Crystal  Symmetry  Case  Functional  Result  measured
Rb2CrCl4  I4/mmm  (100) surface, 9.9 Å film  TM  magnetic moment 0.57 μB/atom  -
LiSbS₂  R-3  neutral S vacancy defect (VS) (5-fold site), 48-site supercell, all Δμ = 0 relative to the elemental phases  r2SCAN+D4  formation energy 1.94 eV  -
Ba₂NdCu₂NbO₈  P4/mmm  -  DFT-PBEsol  D(E) averaged from about 0.4 eV below to about 0.4 eV above E_F 0.488 states/eV per atom; electron spin polarization in an energy window around E_F 73.92 %; largest atomic spin magnetic moment 2.705 μB  Ba2NdCu2NbO8 (phase not stated): ordered moment 0.74 μB (powder, for Nd, along c, saturation moment, neutron diffraction)
Au₂HgGeS₄  Pmn2₁  -  PET-OMAD-S (machine-learned potential)  volume 22.2 Å3/atom  -
CsKLi₂Cd₂O₄  Cm  -  vdW-DF-C09  formation energy -1.57 eV atom⁻¹  -
Nb₂VCr  Cmmm  -  DFT (r2SCAN)  D(E) averaged from about 0.4 eV below to about 0.4 eV above E_F 1.347 states/eV per atom  -
Pd6AuSb2  C2/m  (010) surface, 4.1 Å film  DFT (r2SCAN)  D(E) averaged from about 0.2 eV below to about 0.2 eV above E_F 0.534 states/eV per atom  -
MgPt5Ag2  I4/mmm  -  EAM (force field)  shear modulus (VRH average) 52.42 GPa; VRH-averaged elastic modulus E 145.0 GPa; elastic stiffness coefficient c11 265.4 GPa; elastic stiffness coefficient c12 198.0 GPa; elastic stiffness coefficient c13 180.8 GPa; elastic stiffness coefficient c33 221.9 GPa  -
CoTeS₂  R-3m  neutral Co vacancy defect (VCo), calculated in a cell of 28 atoms  DFT (r2SCAN)  D(E) averaged from about 0.4 eV below to about 0.4 eV above E_F 0.380 states/eV per atom  -
In3Se4  R-3m  sheet, 1 layer  rVV10  energy of cleavage 0.39 J/m^2  -
calcite-type iron borate  R-3c  -  DFT-PBEsol  a-axis lattice constant 4.615 Å; c-axis length 14.36 Å  a = 4.626, c = 14.496 Å (calcite structure)
LaRh4In6  I-42m  -  DFT-PBEsol  elastic stiffness coefficient c33 181.2 GPa; elastic stiffness coefficient c44 31.45 GPa; Poisson's ratio from the Hill-averaged bulk and shear moduli 0.361; longitudinal wave speed c_L in a polycrystal 4.152 km s⁻¹; transverse wave speed c_T in a polycrystalline solid 1.938 km s⁻¹; Debye temperature (elastic) 234.7 K  -
WPt₃Cu₂(110) surface  P4/mmm  5.9 Å thick film  DFT (LDA)  surface energy 2.97 J/m^2  -
Hg₂Zn₂S₃Te(11-20) surface  P3m1  4.0 Å thick film  hybrid DFT (HSE06)  VBM depth below vacuum 6.26 eV  -
Ti3Ru4Zn  R-3m  (11-20) surface, 8.6 Å film  hybrid DFT (HSE06)  vacuum work function 4.58 eV  -
NaN3  R-3m  (10-10) surface, 8.4 Å film  DFT (r2SCAN)  CBM depth below vacuum 1.87 eV  -